Calculated properties

With HSE06 on r2SCAN geometries, we obtain for an O atom (bonded to 1 In and 2 Zn; 2.88 Å from the defect) at an O vacancy holding two H (charge 0; as two H on metals; the missing O was bonded to 4 In; nearest metals In at 2.1 Å, In at 2.3 Å, In at 2.4 Å, In at 2.8 Å and Zn at 3.7 Å) in amorphous indium zinc oxide with an atomic In:Zn ratio of 2:1 (remark: such values missed their lab check; a learned potential made the glass) a ¹⁷O NMR quadrupolar coupling parameter C_Q of 4.65 MHz.
With r2SCAN+rVV10, we obtain for the ligand transfer F* + SiBr4 → Br* + SiFBr3, which hands Br to a top Hf atom (originally bonded to 5 F and 3 O) on fluorine-terminated m-HfO$_{2}$(-111) with a F surface density of 18.3 nm⁻² (1.31 nm² supercell) (remark: not checked against measurements; the product has a lower form; the starting site has a lower form; the surface is metastable, as it has a lower form) a reaction energy from the separated reactants to the separated products of 1.06 eV and a desorption energy (E$_{des}$) of the gas-phase product of 0.94 eV.
With PBEsol on HSE06 geometries, we obtain for Si on Hf's site next to interstitial H in HfZrO4 (space group Pc) (polar orthorhombic phase, Hf and Zr in alternate (001) planes, charge 0, spin 1/2, about C1 symmetry, nucleus: Hf with 7 O at 2.09 to 2.28 Å, 3.17 Å from the atom with the most spin) (remark: this charge is never the stable one; the isotropic part lacks core polarization) an A$_{iso}$(¹⁷⁷Hf) of 5.23 MHz and a ¹⁷⁷Hf anisotropic hyperfine parameter b (A∥ = a + 2b) of 0.57 MHz.
With hybrid DFT (HSE06), we obtain for a defect pair of a Ca dopant on a Ga site and an In dopant on a Ga site in wurtzite GaN (charge 0, spin 1/2, about C1 symmetry, nucleus: Ga with 4 N at 1.92 to 1.95 Å, 1.95 Å from the atom with the most spin) a ⁶⁹Ga quadrupole coupling constant of 21.0 MHz, an asymmetry parameter of the electric-field-gradient (EFG) tensor of 0.27, a site spin magnetisation (Voronoi-cell integration) of -0.008 electrons, a PAW-sphere s spin population of the atom of -0.006 electrons, a p-projected spin magnetization within the atom's PAW sphere of -0.012 electrons and an integrated d spin density inside the atomic PAW sphere of 0.008 electrons.
Calculations on a wurtzite ZnO(0001) slab between two CoAl(110) contacts held at equal potential (8 cation planes thick, CsCl-type CoAl strained to fit the film, single domain) with r2SCAN+rVV10 (remark: not checked against measurements; an interface reacted; carriers spilled into the film in r2SCAN+rVV10, so barriers and fields reflect a pinned band edge, not the interface) yield an out-of-plane polarization change ΔP$_{z}$ from the layered hexagonal phase to the film-center structure at zero field of 88.5 μC/cm² and an electric displacement D at the film center of 91.4 μC/cm².
Calculations on a top Al atom (originally bonded to 3 O) carrying 3 Cl and 2 N2H4 (the surface has 3 H on its O atoms) on adsorbate-free α-Al$_{2}$O$_{3}$(0001) (1.37 nm² supercell) with r2SCAN+rVV10 (remark: a state may be metastable) yield a Bader partial charge on the aluminum atom of 2.50 e, a total Bader charge of the ligands of -2.54 e, a distance the Al atom is displaced outwards of 3.14 angstrom and a number of bonds anchoring the aluminum atom to the surface that remain of 0.
Calculations on an extra H atom in amorphous Ta75Si25 (in one cell, at the most stable site, with nearby atoms Ta 1.96, Ta 1.96, Ta 2.03, Ta 2.04 Å away, without zero-point energy) with PBEsol on rescaled r2SCAN geometries (remark: the same calculation in r2SCAN missed its lab check on diffusion barriers; a learned potential made the glass) yield a solution energy E$_{s}$ per dissolved atom at the energetically preferred site, from H$_{2}$ gas of -0.55 eV.
Calculations on the reaction TiCpCl* → Ti(Cp)* + Cl* on Si/Ti-terminated C54-TiSi2(131) (axes a < b < c) with harmonic transition-state theory on RPBE//rev-vdW-DF2 yield a log10(k$_{f}$/s⁻¹) at 200 °C of 2.4, a log10(k$_{f}$/s⁻¹) at 300 °C of 4.3, a log10(k$_{f}$/s⁻¹) at 400 °C of 5.6 and a log10 of the site-normalized backward rate constant in s⁻¹ at unit coverages, 300 °C of 9.2.
With DFT-PBEsol, we obtain for Y:ZrO$_{2}$ in the antipolar Pbca phase, 12.5 cation% Y, with compensating V_O on 3.12% of O sites (-2% biaxial strain relative to the polar phase's (001) plane, lowest-energy orientation for this phase, one Zr$_{28}$Y$_{4}$O$_{62}$ SQS cell) (remark: not checked against measurements) a calculated band gap (counting any defect levels) of 3.7 eV.
Calculations on SiHCl$_{3}$* dissociation to SiCl$_{3}$* + H* on the Ti$_{5}$Si$_{3}$(0001) surface exposing both Si and Ti with optB88-vdW//rev-vdW-DF2 (remark: the same calculation in rev-vdW-DF2 missed its lab check; the program warned about an electronic state; it probably has a faster way to split) yield an intrinsic activation energy of the surface step, from the adsorbed reactant of 0.33 eV and a transition-state energy relative to the gas-phase reactant of -2.24 eV.
With r2SCAN+rVV10, we obtain for the band of the rock of NH2 bonded to Hf (mixed with the Hf-N stretch of NH2 bonded to Hf; 2 modes per cell) at the reacting site after the step O-HfBr3* + NH3 → O-HfBr2(NH2)* + HBr (earlier: HfBr4 binds at O-H and loses Br as HBr) on (101)-oriented alpha-cristobalite SiO$_{2}$ with 4.9 Q3 Si-OH surface sites per nm² (1.6 nm² surface cell) (remark: the product may have lower forms; less sure, as it couples to atoms that were held) a weight of the assigned motion in the band of 38 %.
With HSE06-D3(BJ)//r2SCAN+rVV10 with a ωB97M-V cluster correction, we obtain for the reaction BH3(g) → BH2* + H* (dissociative adsorption) at the two atoms of one dimer (bare Si and bare Si) on otherwise H-covered Si(001)-2×1 (2.36 nm² cell) (remark: r2SCAN+rVV10 missed its lab check on barriers; a higher saddle may lie on the way; the saddle covers only a later part of the step; the saddle covers only part of the step) an activation energy for the back reaction of 0.09 eV.
Calculations on a SiH$_{3}$SiH$_{2}$SiH$_{2}$ adsorbate on Si-terminated CoSi$_{2}$(111) bearing 9.0 Cl atoms nm⁻² (supercell area of 1.12 nm²) with rev-vdW-DF2 (remark: the surface itself rearranges; the layer rearranges into a higher form than its reference, and a lower one may exist; may include a further rebuilding of the surface) yield a sum of net atomic Bader charges over the adsorbate of 0.12 e, an adsorption-induced work function change of -0.39 eV and a largest harmonic frequency of the adsorbed species of 2190 1/cm.
Calculations on the gas-phase ligand exchange Rh(EtCp)(chd) + AlH3 → RhH(chd) + AlH2(EtCp) (chd: 1,3-cyclohexadiene) with transition-state theory with Eckart tunneling on r2SCAN-D4//ωB97X-D3(BJ) (remark: not checked against measurements; in ωB97M-V at 300 °C it's limited by the products' separation, so only an upper bound) yield a log10 k at 100 °C (high-pressure limit, k in cm³ molecule⁻¹ s⁻¹) of -27.5, a log10 k at 200 °C (high-pressure limit, k in cm³ molecule⁻¹ s⁻¹) of -23.0, a log10 k at 300 °C (high-pressure limit, k in cm³ molecule⁻¹ s⁻¹) of -20.1 and a log10 k at 400 °C (high-pressure limit, k in cm³ molecule⁻¹ s⁻¹) of -18.0.
With r2SCAN ΔSCF on r2SCAN+rVV10 geometries, we obtain for a C atom (bonded to O and W; one of 3 alike) of intact adsorbed W(CO)6 on bare (0001)-oriented β-Si$_{3}$N$_{4}$ surface (surface coverage 0.67 nm⁻²) (remark: its lab check passed, but had no case like this; the surface is metastable, as it has a lower form) a C 1s core ionization energy (relative to the vacuum level of the surface with no adsorbate, calibrated using one experimental peak) of 290.21 eV.
Calculations on the gas-phase protolysis HfHI3 + H2 → HfH2I2 + HI with collision-limit rate theory on PBE0-D3(BJ)//ωB97X-D3(BJ) (remark: the same calculation in ωB97M-V missed its lab check on rates; no saddle was found, and the real rate may be far lower) yield a common logarithm of an upper bound on the second-order rate coefficient in cm³ molecule⁻¹ s⁻¹ at 100 °C in the infinite-pressure limit of -33.9, a common logarithm of an upper bound on the second-order rate coefficient in cm³ molecule⁻¹ s⁻¹ at 200 °C in the infinite-pressure limit of -28.3, a common logarithm of an upper bound on the second-order rate coefficient in cm³ molecule⁻¹ s⁻¹ at 300 °C in the infinite-pressure limit of -24.6 and a common logarithm of an upper bound on the second-order rate coefficient in cm³ molecule⁻¹ s⁻¹ at 400 °C in the infinite-pressure limit of -22.0.
Calculations on a Ga atom (bonded to 5 O; 3.26 Å from the defect) at two interstitial H from a split H2 (charge 0; as one H on metal and a hydroxyl; the metals nearest to either H are Zn at 1.7 Å, Zn at 1.8 Å, Zn at 2.2 Å, In at 2.6 Å and In at 2.8 Å) in amorphous In-Ga-Zn oxide (In:Ga:Zn = 2:1:3) with HSE06 on r2SCAN geometries (remark: such values missed their lab check; a learned potential made the glass) yield a gallium-71 quadrupolar coupling C_Q of -10.4 MHz.
With hybrid DFT (HSE06), we obtain for a Ge dangling bond (backed by two Si and one Ge) with added NH2 near the interface of SiO2 on relaxed Si0.5Ge0.5(001) (0.9 Å into the Si0.5Ge0.5 from interface 1) (remark: one site in one model; shallow levels aren't counted; a lower structure may be missing) a lowest-energy charge state over the entire Si$_{0.5}$Ge$_{0.5}$ bandgap of 0.00 e.
Calculations on the gas-phase protolysis Sc(NH2)Cl2 + NH3 → Sc(NH2)2Cl + HCl with CCSD(T)//ωB97X-D3(BJ) (remark: the same calculation in ωB97M-V missed its lab check on transition metals' reaction enthalpies) yield a ΔH$_{rxn}$ at 298 K of 106.1 kJ/mol.
With DFT-PBEsol, we obtain for polar orthorhombic (Pca21) HfO2 with Y on 12.5% of the cation sites and compensating vacancies on 3.12% of the O sites, with the dopants filling adjacent cation planes in turn, normal to the polar phase's b axis (stress-free, Hf28Y4O62 cell, single domain, axis 1 the long one and 3 along the polarization as counted from fluorite) (remark: not checked against measurements) an elastic stiffness C$_{11}$ of 349 GPa, an elastic stiffness C$_{22}$ of 372 GPa, an elastic stiffness C$_{33}$ of 372 GPa, an elastic stiffness C$_{23}$ of 124 GPa, an elastic stiffness C$_{13}$ of 110 GPa and an elastic stiffness C$_{12}$ of 137 GPa.
Calculations on a defect pair of a C dopant on a B site and a C dopant on a B site in c-BN (charge +1, spin 1/2, about Cs symmetry, nucleus: B with 4 N at 1.55 to 1.57 Å, 2.35 Å from the atom with the most spin, mean of 2 alike) with PBEsol on HSE06 geometries yield an isotropic component of the boron-11 hyperfine interaction of 17.3 MHz, a dipolar hyperfine coupling T of ¹¹B (A∥ = a$_{iso}$ + 2T) of 1.31 MHz, a nuclear quadrupole coupling constant of ¹¹B of 0.41 MHz and a site spin magnetisation (Voronoi-cell integration) of 0.021 electrons.
With rev-vdW-DF2, we obtain for Zn(ads) on Ru(0001) predosed with Zn to 15.7 atoms per nm² (supercell area of 1.59 nm²) (remark: this method missed its lab check on clean surfaces; the clean surface's cell may differ in width) an adsorption energy difference from the bare surface (positive if weaker) of 1.08 eV.
With RPBE on rescaled r2SCAN geometries, we obtain for cleavage on the (110) plane of CoSi (space group P213) (B20 structure, cut between atomic planes 0.39 Å apart, with Si outermost on both sides) (remark: not checked against measurements; may be of another magnetic state) a work of cleavage into two relaxed (1×1) surfaces of 3.62 J/m^2, an unrelaxed work of separation (both surfaces combined) of 3.82 J/m^2 and a rigid-block cohesive strength estimated at the separation of maximum traction in r2SCAN of 33.2 GPa.
With DFT (r2SCAN), we obtain for vacancy-mediated Si diffusion in Ag (space group #225) (substituting for Ag, as a complex with a vacant Ag site) (remark: not checked against measurements) a migration barrier in all three dimensions of 0.42 eV, a peak energy of the highest impurity–vacancy exchange step, measured from the most strongly bound impurity–vacancy pair of 0.42 eV and a vacancy–solute binding energy, positive for attraction of 0.10 eV.